DFT results

Within r2SCAN, TmScCr4Si4 (P4/mmm, #123) is found to have a G-modulus of 65 GPa and a Young's modulus of elasticity of 161 GPa.

Within r²SCAN+U, NaVO(AsO4) (P21/c, #14) is found to have a G-modulus of 50 GPa and a Young's modulus of elasticity of 126 GPa.

Mn6CrO7 (P-4m2, #115) was studied in r²SCAN+U, where its G-modulus equals 27 GPa and its Young's modulus of elasticity equals 74 GPa.

Cu3FeGa2Rh2O9 (P-6m2, #187) was studied in r²SCAN+U, where its G-modulus equals 52 GPa and its Young's modulus of elasticity equals 143 GPa.

Within r²SCAN+U, Ni3Fe2TeO9 (P3c1, #158) is found to have a G-modulus of 82 GPa and a Young's modulus of elasticity of 214 GPa.

Within r²SCAN+rVV10, PdH2S4O14 (P21/c) is found to have a G-modulus of 14 GPa and a Young's modulus of elasticity of 35 GPa.

Within r²SCAN+U, Ni2O3 (Ia-3) is found to have a G-modulus of 86 GPa and a Young's modulus of elasticity of 224 GPa.

Within r2SCAN, Mg6ZnFe17O31N (P1) is found to have a G-modulus of 81 GPa and a Young's modulus of elasticity of 211 GPa.

AgMnFeO4 (P2/c, #13) was studied in r²SCAN+U, where its G-modulus equals 27 GPa and its Young's modulus of elasticity equals 75 GPa.

MnAl4 (Cmcm, #63) was studied in r2SCAN, where its G-modulus equals 62 GPa and its Young's modulus of elasticity equals 151 GPa.

Ca3TiO4 (P-1, #2) was studied in r²SCAN+U, where its G-modulus equals 79 GPa and its Young's modulus of elasticity equals 197 GPa.

L21 Co2TaAl was studied in PBEsol, where its G-modulus equals 109 GPa and its Young's modulus of elasticity equals 281 GPa.

ZrOTe (P4/nmm, #129) was studied in r²SCAN+rVV10, where its G-modulus equals 38 GPa and its Young's modulus of elasticity equals 92 GPa.

Within r2SCAN, Ti5MnSb2 (I4/mcm) is found to have a G-modulus of 62 GPa and a Young's modulus of elasticity of 158 GPa.

Within r²SCAN+rVV10, ZnMn3Te4 (P4/nmm, #129) is found to have a G-modulus of 14 GPa and a Young's modulus of elasticity of 34 GPa.

Within r2SCAN, Zn3Be2SiP2Se4 (Cm, #8) is found to have a G-modulus of 43 GPa and a Young's modulus of elasticity of 109 GPa.

MoAl5 (P6322) was studied in r2SCAN, where its G-modulus equals 106 GPa and its Young's modulus of elasticity equals 251 GPa.

Mn2ZnAl (I4/mmm, #139) was studied in r2SCAN, where its G-modulus equals 69 GPa and its Young's modulus of elasticity equals 169 GPa.

BaCr4O6 (P4/mmm, #123) was studied in r2SCAN, where its G-modulus equals 98 GPa and its Young's modulus of elasticity equals 246 GPa.

Tm5ZrMnCo9Si2 (P3m1, #156) was studied in r2SCAN, where its G-modulus equals 61 GPa and its Young's modulus of elasticity equals 157 GPa.

Co2Ni6Cu2H5 (P-3m1, #164) was studied in PBEsol, where its G-modulus equals 82 GPa and its Young's modulus of elasticity equals 218 GPa.

Within r²SCAN+U, Cu5FeRh6O13 (P-6m2, #187) is found to have a G-modulus of 49 GPa and a Young's modulus of elasticity of 135 GPa.

Within r2SCAN, K3BaNb4O12 (Im-3m, #229) is found to have a G-modulus of 121 GPa and a Young's modulus of elasticity of 301 GPa.

LiAlB4C4 (P63mc, #186) was studied in r2SCAN, where its G-modulus equals 107 GPa and its Young's modulus of elasticity equals 264 GPa.

Within r2SCAN, Mo3C2H (P63/mmc, #194) is found to have a G-modulus of 217 GPa and a Young's modulus of elasticity of 533 GPa.

MoB2O6 (P1, #1) was studied in r2SCAN, where its G-modulus equals 24 GPa and its Young's modulus of elasticity equals 58 GPa.

VSe2 (Pnnm, #58) was studied in r²SCAN+D4, where its G-modulus equals 46 GPa and its Young's modulus of elasticity equals 116 GPa.

Within r2SCAN, WCo2B (Cmcm, #63) is found to have a G-modulus of 169 GPa and a Young's modulus of elasticity of 434 GPa.

Ti6CrFe5N2 (P4mm) was studied in r2SCAN, where its G-modulus equals 95 GPa and its Young's modulus of elasticity equals 234 GPa.

HfVOsAl (F-43m, #216) was studied in r2SCAN, where its G-modulus equals 80 GPa and its Young's modulus of elasticity equals 208 GPa.

Within r2SCAN, MnCo2ZnAl4 (R-3m, #166) is found to have a G-modulus of 51 GPa and a Young's modulus of elasticity of 135 GPa.

Within r2SCAN, MgV3O9 (C2/c, #15) is found to have a G-modulus of 18 GPa and a Young's modulus of elasticity of 44 GPa.